DFT results

| compound | symmetry | case | theory | largest moment of an atom by PBEsol+U+V [μB] |
|---|---|---|---|---|
| Ba3CdCo2O6 | C2 | element: Co | PBEsol+U+V (U and V by linear response) | 2.41 |